monoclinic C₈H₄Cu₃IN₈ (C2/m, #12) / r2SCAN+rVV10 / valence-band hole effective mass at an angle of 16° to the reciprocal axis a* 2.4 m_e / hole effective mass along the b axis 3.0 m_e / hole effective mass at 16 degrees from the crystallographic c direction 4.5 m_e
PdNpI6 (C2/m) / r2SCAN+rVV10 / hole effective mass along the c axis 0.73 m_e / hole effective mass perpendicular to the bc plane 17 m_e / hole effective mass along the b axis 41 m_e
triclinic C₁₆H₂Br₂F₁₀N₄ (P1̄, #2) / r2SCAN+rVV10 / mh at 5° to [100] 1.1 m_e / effective mass of holes at 5° to the ac-plane normal 8.2 m_e
TiF4 (C2/c) / r2SCAN+rVV10 / hole mass mh at 4 degrees from [101̄] 3.3 m_e / hole effective mass along the b axis 3.5 m_e / effective mass of holes at 24° to the ab-plane normal 39 m_e